DFT results

According to PET-MAD, by classical dynamics, CuAg (P4/nmm) (temperature: 800) has a mean linear thermal expansion coefficient from 300 to 800 K by molecular dynamics with a universal interatomic potential of 23.9 10⁻⁶/K.
According to PET-MAD, by classical dynamics, Cu₁₅Te₈ (P3m1) (temperature: 800) has a mean linear thermal expansion coefficient from 300 to 800 K by molecular dynamics with a universal interatomic potential of 43.9 10⁻⁶/K.
At the PET-MAD, by classical dynamics level, SrPtIn4 (Cmcm) (temperature: 800) shows a mean linear thermal expansion coefficient from 300 to 800 K by molecular dynamics with a universal interatomic potential of 21.0 10⁻⁶/K.